Task: estimate the DFT (PBEsol) result for Hf3Ti4CN6 in R3m.
Answer: mean density of states in a window of roughly ±0.4 eV centred on E_F 0.347 states/eV per atom

Q: What does DFT (PBEsol) give for a molybdenum dopant on an aluminum site in B2 FeAl (substituted fraction x = 1/16)?
A: The mean density of states in a window of roughly ±0.4 eV centred on E_F is 1.072 states/eV per atom, the electron spin polarization in an energy window around E_F is -48.77 % and the maximum site-projected spin moment is 0.825 μ_B.

Task: estimate the hybrid DFT (HSE06) result for a manganese dopant on an iridium site (site 3 of 3) in calcium iridium nickel phosphide (Ca2Ir4NiP3) in P-4m2, No. 115 (substituted fraction x = 1/12).
Answer: mean density of states in a window of roughly ±0.4 eV centred on E_F 0.295 states/eV per atom, electron spin polarization in an energy window around E_F -6.09 %, total spin magnetic moment of the cell 7.003 μ_B and maximum site-projected spin moment 3.660 μ_B

Q: What does DFT (PBEsol) give for the Nb-W-Co-Al compound Nb2WCo8Al in R3m, No. 160?
A: The mean density of states in a window of roughly ±0.4 eV centred on E_F is 1.385 states/eV per atom.

Q: What does r2SCAN+SOC give for NbVAl6 in P4/mmm?
A: The mean density of states in a window of roughly ±0.4 eV centred on E_F is 0.196 states/eV per atom.

Task: estimate the hybrid DFT (HSE06) result for a scandium dopant on a zirconium site (site 2 of 2) in zirconium titanium niobium nitride (Zr4Ti2NbN7) in R-3m, No. 166 (with 25% scandium).
Answer: mean density of states in a window of roughly ±0.4 eV centred on E_F 0.282 states/eV per atom

Q: What does GAM give for a neutral S interstitial in MgScS2 in R-3m (28-atom cell)?
A: The mean density of states in a window of roughly ±0.4 eV centred on E_F is 0.359 states/eV per atom.

Task: estimate the HSE12s result for a neutral antimony interstitial in magnesium lanthanum nickel antimonide (MgLa2Ni3Sb4) in P-4m2, No. 115 (30-atom supercell).
Answer: mean density of states in a window of roughly ±0.4 eV centred on E_F 0.317 states/eV per atom

Task: estimate the hybrid DFT (HSE06) result for a neutral scandium antisite on the gallium site in Sc-Ga-Sn compound Sc5Ga2Sn in Fmmm, No. 69 (32-atom supercell).
Answer: mean density of states in a window of roughly ±0.4 eV centred on E_F 0.717 states/eV per atom

Task: estimate the BLYP result for Te substituting for In in InBi in P4/nmm (1 in 16).
Answer: mean density of states in a window of roughly ±0.4 eV centred on E_F 0.359 states/eV per atom

Q: What does r2SCAN+SOC give for a silver dopant on a gold site (site 1 of 3) in Ca-Au compound Ca3Au4 in R-3, No. 148 (substituted fraction x = 1/16)?
A: The mean density of states in a window of roughly ±0.4 eV centred on E_F is 0.426 states/eV per atom.

Task: estimate the DFT (PBEsol) result for a zinc dopant on a gallium site in Sc-Ga-Al compound ScGaAl in P-6m2, No. 187 (substituted fraction x = 1/12).
Answer: mean density of states in a window of roughly ±0.4 eV centred on E_F 0.376 states/eV per atom

Q: What does hybrid DFT (HSE06) give for an aluminum dopant on a germanium site in cobalt gallium germanide (Co3Ga2Ge) in Cmmm, No. 65 (substituted fraction x = 1/4)?
A: The mean density of states in a window of roughly ±0.4 eV centred on E_F is 0.297 states/eV per atom, the electron spin polarization in an energy window around E_F is -15.44 %, the total spin magnetic moment of the cell is 9.59 μ_B and the maximum site-projected spin moment is 1.032 μ_B.

Task: estimate the DFT (r2SCAN) result for a copper dopant on an iron site (next to 1 Fe, 7 Ru and 6 V) in V-Ru-Fe compound V2Ru3Fe3 in R3m, No. 160 (substituted fraction x = 1/12) (remark: doubtful).
Answer: mean density of states in a window of roughly ±0.4 eV centred on E_F 0.562 states/eV per atom, electron spin polarization in an energy window around E_F -9.95 %, total spin magnetic moment of the cell 34.76 μ_B and maximum site-projected spin moment 3.263 μ_B

Task: estimate the DFT (PBEsol) result for Y8FeSb3TeSe3 in C2/m, No. 12.
Answer: mean density of states in a window of roughly ±0.4 eV centred on E_F 0.536 states/eV per atom and excess enthalpy over a mechanical mixture of R-3m Y8FeSb3Te4 and R-3m Y8FeSb3Se4 22.44 meV per atom

Q: What does DFT (r2SCAN) give for In substituting for Si in Ti4AuSiN2 in P-6m2 (1 in 4)?
A: The mean density of states in a window of roughly ±0.4 eV centred on E_F is 0.451 states/eV per atom.